{"formula": "reaction Ru(CH2CHCH2)(cod)* → Ru(cod)* + CH2CHCH2* on Ru(0001)", "case": "cod: 1,5-cyclooctadiene", "xc": "RPBE//rev-vdW-DF2", "remark": "this method puts whole depositions too far uphill", "ΔrE for separately adsorbed species [eV]": -0.41}
{"formula": "the reaction SiHOH* → OH* + SiH* on Mo(111)", "xc": "optB88-vdW//rev-vdW-DF2", "remark": "not checked against measurements", "ΔrE for separately adsorbed species [eV]": -0.28}